{"formula": "amorphous In-Ga-Zn-O (In:Ga:Zn = 1:3:6)", "case": "O atom (bonded to 1 In and 3 Zn; 3.19 Å from the defect) at an O vacancy holding two H (charge +2; as one H on metal and a hydroxyl; the missing O was bonded to 2 Ga and 1 Zn; nearest metals Ga at 1.8 Å, Ga at 1.9 Å, Zn at 2.6 Å, Zn at 3.2 Å and Ga at 3.4 Å)", "xc": "DFT (r2SCAN)", "remark": "such values missed their lab check; a learned potential made the glass", "quadrupole coupling C_Q of ¹⁷O [MHz]": -2.53, "field-gradient asymmetry η": 0.60}
{"formula": "clean InAs(110) surface", "case": "In atom (in C2H6In; bonded to 2 C, and to As of the surface) of the adsorbed product of the step InMe3 → InMe2* + Me*, coverage 0.64 per nm²", "xc": "PBEsol ΔSCF on r²SCAN+rVV10 geometries", "remark": "not checked against measurements; the product may have lower forms", "core-level In 3d5/2 binding-energy shift (relative to In bonded to 3 C in gaseous InMe3) [eV]": -1.02}
{"formula": "(0001)-oriented wurtzite Al₀.₆₇Sc₀.₃₃N between shorted (001)-oriented palladium electrodes", "case": "8 cation planes thick, ordered alloy with zigzag chains of the rarer cation, fcc Pd strained to fit the film, abrupt single-domain model", "xc": "LDA on r²SCAN+rVV10 geometries", "remark": "the same calculation in HSE06 missed its lab check; the electrode is strained by up to 6.7%; an electrode reconstructed", "electron barrier (interface that the polarization points away from) [eV]": 1.66, "electron barrier (interface that the polarization points toward) [eV]": 1.15, "hole barrier (interface that the polarization points away from) [eV]": 0.93, "hole barrier (interface that the polarization points toward) [eV]": 1.44}
{"formula": "tungsten carbide W₂C", "sg": "P3̄1m", "case": "zirconium diffusion by exchange with a vacancy, on W's site, paired with a vacancy of W", "xc": "RPBE on r²SCAN geometries", "remark": "not checked against measurements", "solute-vacancy binding energy (positive if they attract) [eV]": 0.08}
{"formula": "As vacancy near the pseudomorphic In₀.₅Ga₀.₅As/InP(001) interface", "case": "9.6 Å into the In0.5Ga0.5As from interface 2, at a site bonded to 2 Ga + 2 In", "xc": "hybrid DFT (HSE06)", "remark": "one site in one model; not converged with the cell's size; this method missed its lab check", "effective correlation energy U (charge 0) [eV]": -0.10, "effective correlation energy U (charge -1) [eV]": 0.46}
{"formula": "near-interface Si dangling bond backed by three O, SiO₂ on Si₀.₅Ge₀.₅(001) strained to Si", "case": "3.6 Å into the amorphous SiO2 from interface 2, total charge 0, reaction: Si-H + NH3 → Si-NH2 + H2", "xc": "RPBE", "remark": "one path at one site in one model; the products have a lower arrangement; not checked against measurements", "energy of the final state relative to the neutral passivated site alone and NH3 in the gas [eV]": 0.35}
{"formula": "fluorinated (1̄11)-oriented slab of monoclinic HfO₂ with 18.3 × 10¹⁴ fluorine atoms per cm²", "case": "reaction Hf* + 4 F* + CO(g) → Hf vacancy + HfF4(CO)(g) at a top Hf atom (originally bonded to 6 F; already out on the surface, 6.3 Å from its lattice site), in a rebuilt form of the surface, 1.31 nm² cell", "xc": "ωB97M-V//r²SCAN+rVV10", "remark": "not checked against measurements; the surface has many rebuilt forms, and lower ones may exist; the surface is metastable, as it has a lower form", "overall reaction energy per atom removed [eV]": 2.28}
{"formula": "BAs", "sg": "F4̄3m", "case": "in shear on (111) along [1-10], other stresses relaxed", "xc": "DFT (r2SCAN)", "strain normal to the plane (at 1.4% shear strain) [%]": 0.0, "strain normal to the plane (at 3.5% shear strain) [%]": 0.1, "strain normal to the plane (at 7% shear strain) [%]": 0.2, "strain normal to the plane (at 10.5% shear strain) [%]": 0.4, "strain normal to the plane (at 14% shear strain) [%]": 0.7, "strain normal to the plane (at 17.5% shear strain) [%]": 1.0}